bare W(110), reaction Mo(CO)6 → Mo(CO)5* + CO* at a full inhibitor layer of 3-hexyne (bound by hexyne → C6H9* + ½ H2; 3.4 per nm²), 1.48 nm² cell, gas at 10 Pa
functional: transition-state theory on rev-vdW-DF2//r2SCAN+rVV10
remark: not checked against measurements; a structure isn't fully relaxed; from a constrained structure, not a true saddle; other bonds change too; with estimated vibrations
log10 of the reverse rate constant in s⁻¹ (250 °C): 0.2